Simulation summary

Compound, Symmetry, Method, Calculated E_g [eV]
FeMnNa4O6, No. 5, r2SCAN+U, 0.6